Calculated properties

rev-vdW-DF2 gives Sb-for-Si substitution at one site 0.6 Å below the Si-terminated hexagonal MoSi₂(101̄1) surface (remark: this method missed its lab check on pure metals) a ΔE_sub (Sb from SbH₃(g) − 3/2 H₂(g), Si to Si(s)) of -1.85 eV and an energy of the impurity at this site relative to the same kind of site 4.5 Å deep (negative means more stable here) of -2.48 eV.

ωB97X-D3(BJ) gives gaseous Sc(vinyl)3 (name: trivinylscandium) a zero-point energy correction of 3.337 eV.

CCSD(T) with measured sublimation enthalpies predicts that the reaction MoO2F2(g) + 3 CH3OH(g) → Mo(s) + 3 HCHO(g) + 2 H2O(g) + 2 HF(g) has a ΔrH(298 K) of 2.00 eV.

LDA on r2SCAN+rVV10 geometries gives a capacitor at V = 0 (film: wurtzite Al₀.₆₇Sc₀.₃₃N (0001), both electrodes: TiN (111) with Ti termination) (8 cation planes thick, ordered alloy with zigzag chains of the rarer cation, rock-salt TiN strained to fit the film, abrupt single-domain model, with 1/3 N removed and 1/3 O added for each outermost cation at its top interface, polarized away from the top interface) (remark: the same calculation in HSE06 missed its lab check; the electrode is strained by up to 5.6%; a band edge may be pinned at the Fermi level) a Φn (P pointing away from the interface) of 0.23 eV, an electron Schottky barrier height with polarization pointing toward the interface of 1.48 eV, a hole Schottky barrier height with polarization pointing away from the interface of 2.66 eV and a p-type SBH (polarization into the interface) of 1.41 eV.

r2SCAN on HSE06 geometries predicts that Zn on Y's site in cubic Y2O3 (Ia-3) (charge +1, spin 1, on the Y site with 6 O at a mean 2.28 Å, about C2 symmetry, nucleus: Zn with 4 O at 2.00 to 2.17 Å, part of the defect, 2.8 Å from the atom with the most spin) (remark: a lower, rearranged state exists; the isotropic part lacks core polarization) has an isotropic hyperfine coupling constant of ⁶⁷Zn of -12.0 MHz and a ⁶⁷Zn dipolar hyperfine coupling T (A∥ = a_iso + 2T) of -0.48 MHz.

HSE06 on r2SCAN geometries predicts that an O atom (bonded to 2 In and 1 Zn; 3.56 Å from the defect) at interstitial H (charge -1; as a hydroxyl; nearest metals Zn at 2.2 Å, In at 2.4 Å, In at 2.5 Å, In at 2.7 Å and In at 3.1 Å) in amorphous In-Zn oxide (In:Zn = 5:1) (remark: such values missed their lab check; a learned potential made the glass; the structure isn't a minimum in HSE06; it may ionize in a larger cell; metals trap two of the electrons, and in HSE06 such forms are almost never as stable as charge +1; includes a lasting rearrangement of the glass) has a ¹⁷O C_Q of 5.84 MHz.

PBEsol ΔSCF on r2SCAN+rVV10 geometries gives a surface O atom (bonded to Pt, and to C of the adsorbate; 0.9 Å above the adsorbate-free surface's top heavy atom) beside reacted pyridine (split into C5H4N (on O and Pt) and H (on Pt)) on p(2×2)-O/Pt(111) (0.25 ML, fcc hollow) (coverage = 0.94/nm2) (remark: its lab check passed, but had no case like this; other products may be lower) an O 1s core-level binding energy (CLBE, Fermi-level reference, aligned to one measured peak) of 530.67 eV.

rev-vdW-DF2 on r2SCAN+rVV10 geometries predicts that the reaction Sn-O + NH3 → Sn-NH2 + H-O of one molecule with one Sn-O bond in ZnSnO₃ in non-crystalline form (for cleavage of one typical Sn–O bond of length 2.06 Å, Sn center bound to 6 O, departing O bound to 2 Zn and 2 Sn, angles at O of 91°, 98° and 104° to the bond) (remark: the same calculation in r2SCAN+rVV10 missed its lab check on reaction energies; a learned potential made the glass; other bonds change too; the search is unsure in glasses with a metal; the attacked bond doesn't fully break; includes a lasting rearrangement of the glass) has a reaction energy relative to the gas-phase molecule and the pristine glass (negative = exothermic) of 1.63 eV.

PBEsol ΔSCF on r2SCAN+rVV10 geometries predicts that an O atom (bonded to C) of intact adsorbed CO on hydroxylated monoclinic ZrO₂ (1̄11) facet with 4.5 μ-OH groups per nm² (coverage = 0.75/nm2) (remark: its lab check passed, but had no case like this; less sure, as electrons probably drifted into a level that the hole pulls down) has a BE(O 1s) relative to E_vac of the surface prior to adsorption (single-line experimental calibration) of 540.10 eV and an O 1s core-level shift with respect to the substrate line of 5.27 eV.

r2SCAN+rVV10 gives a loss peak (mostly the O-H stretch of hydrogen-bonded OH bonded to Mo and Si) in the infrared difference spectrum (after less before, reacting groups only, field normal to the surface, 20 cm-1 line width) of the step O-H* + O-MoOCl3* → (O)2MoOCl2* + HCl (earlier: MoOCl4 binds at O-H and loses Cl as HCl) on amorphous SiO2 with 4.1 OH per nm² (1.5 nm² cell) (remark: not checked against measurements; one small patch, and a learned potential made the glass; the product may have lower forms) an IR intensity loss per cell (equivalent single line of the same peak height) of 110 km/mol.

r²SCAN predicts that a Si vacancy near the interface of pseudomorphic Si on Si0.75Ge0.25(001) (2.1 Å into the Si0.75Ge0.25 from interface 1, at a site bonded to 4 Si) (remark: one site in one model; one charge is only metastable; a nearby site is lower; a lower state of another sort isn't counted; the same calculation in HSE06 missed its lab check) has a +2/+1 CTL relative to the Si₀.₇₅Ge₀.₂₅ VBM of -0.21 eV and a +1/0 CTL relative to the Si₀.₇₅Ge₀.₂₅ VBM of -0.07 eV.

HSE06-D3(BJ)//r2SCAN+rVV10 predicts that the ligand transfer F* + Ga(CH3)3 → CH3* + GaF(CH3)2, which hands CH3 to a top Mg atom (originally bonded to 5 F) on MgF₂ surface with (110) orientation (1.58 nm^2 surface supercell) (remark: not checked against measurements) has an initial-state adsorption energy E_ads (negative values indicate binding) of -1.01 eV.

r²SCAN predicts that a Ga atom (bonded to 5 O; 3.09 Å from the defect) at an O vacancy (charge +2; the missing O was bonded to 2 In and 1 Ga; nearest metals In at 2.1 Å, In at 2.4 Å, Ga at 2.8 Å, Ga at 3.1 Å and Zn at 3.3 Å) in amorphous In-Ga-Zn oxide (In:Ga:Zn = 2:3:1) (remark: not checked against measurements; a learned potential made the glass; includes a lasting rearrangement of the glass; without the cell's charged background, about 0.2 eV higher per unit of positive charge; with the core hole its sign may differ) has a Ga 1s binding energy shift in the initial-state approximation, relative to the Ga mean in the pristine film of 0.06 eV and a defect-induced initial-state shift in the Ga 1s binding energy of the same atom of -0.15 eV.

RPBE on r2SCAN geometries gives W on Ru's site at the antiphase boundary on (110) in RuAl (Pm-3m) (with a shift of 1/2[1-11], after sliding sideways from the ideal structure) (remark: not checked against measurements; the reference site may not be converged) an E_seg at the site nearest the fault plane, negative for binding of -0.321 eV.

r²SCAN predicts that an O atom (bonded to 1 In, 2 Ga and 1 Zn; 2.61 Å from the defect) at an O vacancy with one H 2.3 Å away (charge -1; as H on metal; the missing O was bonded to 2 In and 2 Zn; the metals nearest to the vacant site are Zn at 1.6 Å, In at 1.8 Å, Zn at 1.9 Å, In at 2.3 Å and Ga at 3.4 Å) in InGaZnO₄ quenched into the amorphous state at 270 K ps⁻¹ (remark: such values missed their lab check; a learned potential made the glass; it may ionize in a larger cell; metals trap two of the electrons, and in HSE06 such forms are almost never as stable as charge +1; the sign means little, as η is near 1) has a ¹⁷O C_Q of -2.09 MHz and a quadrupolar asymmetry parameter ηQ of 0.94.

HSE06 on r2SCAN geometries predicts that a Ga atom (neighbours O at 1.84, 1.85 and 1.87 Å; nearest metal Zn at 2.69 Å; 1.87 Å from the defect) with the most spin in its sphere at an O vacancy holding one H (charge 0; as H on metal; the missing O was bonded to 2 Ga and 1 Zn; nearest metals Zn at 1.7 Å, Ga at 1.9 Å, Ga at 1.9 Å, Ga at 3.1 Å and Zn at 3.3 Å) in amorphous phase of In-Ga-Zn-O with 1:2:1 cation stoichiometry (remark: not checked against measurements; a learned potential made the glass; it may ionize in a larger cell; this method's Ga and In couplings were 30 to 70% too small in two measured radicals; the isotropic part lacks core polarization; this form is never the stable one in HSE06) has an A_iso(⁶⁹Ga) of 2217 MHz, a ⁶⁹Ga principal HFCC (smallest in magnitude) of 2154 MHz, a ⁶⁹Ga hyperfine coupling Ayy (intermediate-magnitude principal value) of 2154 MHz and a principal value of A(⁶⁹Ga) with the largest magnitude of 2342 MHz.

r²SCAN gives a free-standing [110] nanowire (d = 0.77 nm) of Al₃Ru₂ (I4/mmm, no. 139) (Al₉Ru₆ per period, 15 atoms in total) (remark: not checked against measurements) an excess energy with respect to bulk at 0 K of 1.003 eV/atom and an excess energy normalized by the nominal surface area at 0 K of 2.29 J/m2.

rev-vdW-DF2 with HSE06 band edges gives a Na-on-Si substitution (Na(Si)) in hafnon (HfO₄Si) (using elemental reference phases for the atomic chemical potentials) (remark: not converged with the cell's size; an unsure finite-size correction; not checked against measurements) a midgap formation energy of 8.21 eV and an energetically most favorable charge state, Fermi level halfway between VBM and CBM of -3 e.

r²SCAN gives the Be-Al pair (Beᵢ–Al(Ga)) in wurtzite GaN (P6₃mc, no. 186) (charge +2, atom: Be with 3 N at 1.67 to 1.68 Å, 1 Al at 2.24 Å and 5 Ga at 2.26 to 2.59 Å, part of the defect) a ground-state Bader charge of Be of 1.68 e.

LAK on r2SCAN geometries predicts that an O atom (bonded to 2 In and 1 Ga; to 1 In, 1 Ga and 1 Zn without the defect; 3.29 Å from the defect) at an O vacancy (charge +2; the missing O was bonded to 1 In, 1 Ga and 1 Zn; nearest metals In at 2.3 Å, Zn at 2.7 Å, Zn at 2.7 Å, Ga at 3.2 Å and Ga at 3.4 Å) in amorphous phase of In-Ga-Zn-O with 4:2:3 cation stoichiometry (remark: such values missed their lab check; a learned potential made the glass; includes a lasting rearrangement of the glass) has a ¹⁷O C_Q of 5.07 MHz.

DD-PBE0 on HSE06 geometries gives a Mn-on-Ga substitution (Mn(Ga)) in zinc-blende GaP (charge 0, spin 2, about C3v symmetry, nucleus: P with 3 Ga at 2.34 to 2.35 Å and 1 Mn at 2.40 Å, 2.4 Å from the atom with the most spin, mean of 3 alike) a local spin population from Voronoi analysis of -0.001 electrons.

HSE gives substitutional N on an O site near the amorphous HfO₂/amorphous InGa₃Zn₂O₈ interface (z = 1.1 Å into a-HfO₂ (z = 0 at interface 1), bonding neighbors: 3 Hf) (remark: one site in one model; includes a wider rearrangement of the stack; not converged with the cell's size; this method missed its lab check) a vertical CTL (+5 → +4) referenced to the VBM of a-InGa₃Zn₂O₈ of 3.58 eV, a lattice relaxation energy following the vertical +5 → +4 transition of 1.47 eV, a vertical CTL (+4 → +5) referenced to the VBM of a-InGa₃Zn₂O₈ of 0.78 eV, a lattice relaxation energy following the vertical +4 → +5 transition of 1.32 eV and a configuration coordinate displacement ΔQ for the +5/+4 transition of 4.0 amu^½ Å.

HSE06 on r2SCAN geometries predicts that a Ga atom (bonded to 6 O; to 5 O without the defect; 2.67 Å from the defect) at interstitial H (charge -1; as a hydroxyl; nearest metals Ga at 2.3 Å, Ga at 2.7 Å, Ga at 2.7 Å, Ga at 2.7 Å and In at 2.8 Å) in amorphous ternary oxide containing indium and gallium in a mole ratio of 1 to 5 (remark: such values missed their lab check; a learned potential made the glass; metals trap two of the electrons, and in HSE06 such forms are almost never as stable as charge +1; includes a lasting rearrangement of the glass) has a ⁷¹Ga quadrupolar coupling constant C_Q of 25.3 MHz.

LC-ωPBE-D3(BJ)/SMD//B3LYP-D4 with no outer waters gives the aqueous conversion of [Pt(C2H6NO)(OH)3(H2O)] (octahedral, singlet, ligand bound by 1 alcohol O and 1 amine N) to [Pt(C2H7NO)(OH)4(H2O)] (octahedral, singlet, ligand bound by 1 amine N, protonated at alcohol O) (balanced by liquid water; ligand, in any protonation state: ethanolamine) (remark: not checked against measurements) a standard-state Gibbs free energy change (25 °C) of 12.6 kJ/mol.